Computed values

Formula, Symmetry, Theory, Remark, B/G ratio, Compressional wave velocity [km s⁻¹], S-wave velocity VS [km s⁻¹], Mean acoustic wave velocity [km s⁻¹], TD [K], Glass limit of κ_lat [W/m·K]
La8Ir2Pt3, No. 12, r2SCAN meta-GGA, "metallic, and in good metals electrons carry most of the heat", 2.13, 2.61, 1.40, 1.56, 146, 0.29